Calculated properties

| compound | space group | method | net magnetization [μ_B/atom] |
|---|---|---|---|
| monoclinic La-Rh-Pd compound La8RhPd2 | No. 12 | r2SCAN | 0.06 |
| orthorhombic Ti-Rh-Ga compound Ti6RhGa5 | No. 71 | r2SCAN | 0.00 |
| tetragonal calcium lanthanum indium nitride (Ca2LaInN) | No. 123 | r2SCAN+rVV10 | 0.12 |
| Fe2HfAl | P4/mmm | r2SCAN | 0.00 |